Compound & Theory & Total magnetic moment per atom [μB per atom] \\
\hline
monoclinic LaNbO4 & r²SCAN+rVV10 & 0.00 \\